Calculated properties

ordered CdSe0.5Te0.5 (C2/m); DFT-PBEsol; DOS near EF (about ±0.2 eV) 0.240 states/eV per atom
TiNbRu2 (P4/mmm); DFT-PBEsol; DOS near EF (about ±0.2 eV) 0.753 states/eV per atom; mean Fermi speed 3.537 10⁵ m/s; GH 91.72 GPa; isotropic Young's modulus in the Voigt–Reuss–Hill (VRH) scheme 244.7 GPa; elastic stiffness constant C11 383.9 GPa; elastic stiffness constant C12 158.9 GPa